Calculated properties

Calculations on thermal ALD of Ir on Ir(100) from IrF6, then HCOOH (doses: 10 Pa for 2 s then 100 Pa for 10 s, with 5 s purges) with a mean-field microkinetic model on r2SCAN+rVV10//rev-vdW-DF2 (worse than guessing on published processes) (remark: this model missed its lab check; no growth of Ir; that may be false, as this functional puts deposition too far uphill) yield a net Ir GPC at 200 °C of 0.00 atoms/nm², a net Ir GPC at 300 °C of 0.00 atoms/nm² and a net Ir GPC at 400 °C of 0.00 atoms/nm².